Computed values

Formula	Space group	System	Theory	Result
V6WMo	Amm2	neutral H interstitial, 32-atom cell	HSE06	density of states within about 0.4 eV of the Fermi level 0.926 states/eV per atom
La9Co2Sn3	P-3m1	neutral La vacancy (13-fold site), 28-atom cell	LDA	density of states within about 0.4 eV of the Fermi level 0.880 states/eV per atom
Ba₂ZnIn₃Ga₄	P4̄m2, no. 115	neutral Ga vacancy (VGa) (site 3 of 3), 30 atoms per supercell	r²SCAN	density of states within about 0.4 eV of the Fermi level 0.346 states/eV per atom
ZrMoHfTaC₂N₂	C2/m, no. 12	-	HSE06	density of states within about 0.4 eV of the Fermi level 0.237 states/eV per atom
Hf2AlN MAX phase	P63/mmc	neutral N vacancy, 32-atom cell	HSE06	density of states within about 0.4 eV of the Fermi level 0.369 states/eV per atom
C54 TiSi2	Fddd	Ca substituting for Ti, 1 in 12	HSE06	density of states within about 0.4 eV of the Fermi level 0.316 states/eV per atom
Ba₂Ag	P31m, no. 157	neutral Ag vacancy (VAg) (site 1 of 2), 27 atoms per supercell	HSE06	density of states within about 0.4 eV of the Fermi level 0.929 states/eV per atom
Y₇ScSi₈	Pmm2, no. 25	middle impurity pair	r²SCAN	density of states within about 0.4 eV of the Fermi level 0.494 states/eV per atom; interaction energy of the pair (negative for attraction) -0.043 eV